Simulation summary

r2SCAN+SOC predicts that tin mercury sulfide (SnHgS2) (space group P3m1) (remark: doubtful: it relaxed to a cell whose proportions differ from the given one's by over 8%) has a hole mass (harmonic mean over directions) of 0.563 m_e.